According to r2SCAN, an In atom (neighbours O at 2.06, 2.09, 2.15, 2.17 and 2.19 Å; nearest metal Zn at 2.98 Å; 2.52 Å from the defect) at interstitial H (charge +1; as a hydroxyl; nearest metals In at 2.5 Å, In at 2.7 Å, In at 2.7 Å, Zn at 2.8 Å and Zn at 3.0 Å) in amorphous In-Ga-Zn oxide (In:Ga:Zn = 5:1:6) (remark: not checked against measurements; a learned potential made the glass; without the cell's charged background, about 0.2 eV higher per unit of positive charge; with the core hole its sign may differ) has an In 1s XPS binding energy shift (initial-state approximation) referenced to the mean of all In sites in the defect-free film of 0.19 eV and an initial-state chemical shift of the In 1s XPS binding energy from the same atom's defect-free value of 0.39 eV. At the rev-vdW-DF2 level, CH3N* → CH2N* + H* on the Si-terminated Mo3Si(110) surface shows a length of the breaking C-H bond in the transition state of 1.64 Å, a ν‡ (magnitude of the imaginary frequency, fixed slab) of 851 1/cm, a Q_ads^TS (Bader, net) of -1.29 e and a ZPE correction to E_a,fwd of -0.14 eV.